First-principles data

Task: estimate the GAM result for KGaSi in P-6m2.
Answer: formation energy 0.0 eV/atom

Q: What does r2SCAN+D3(BJ) give for NaAlS2 in P-4m2?
A: The formation energy is -1.4 eV/atom.

Q: What does LDA give for half-Heusler HfPtGe (remark: doubtful: it includes the strain energy of another functional's geometry)?
A: The formation energy is -1.0 eV/atom.

Task: estimate the RPA@r2SCAN result for AlPOSe3 in P1.
Answer: formation energy -1.0 eV/atom